Simulation summary

Task: estimate the G0W0 with spin-orbit coupling result for AlYCa3GeTe2O14 (C2/m).
Answer: computed band-gap energy 4.4 eV

Q: What does hybrid DFT (HSE06) give for Pb2Sr (Pnma) (remark: without spin-orbit coupling)?
A: The computed band-gap energy is 0.0 eV.

Q: What does hybrid DFT (HSE06) give for YGeSbTe4 (Pnma)?
A: The computed band-gap energy is 0.8 eV.

Q: What does hybrid DFT (HSE06) give for Ta3YO6 (P-62m)?
A: The computed band-gap energy is 2.1 eV.